Computed values

gas-phase CO elimination from Ir(CO)3⁻ yielding Ir(CO)2⁻ was studied in ωB97M-V//ωB97X-D3(BJ) (remark: not checked against measurements; unsure, as CCSD(T) disagrees), where its dissociation energy at 0 K equals 2.01 eV.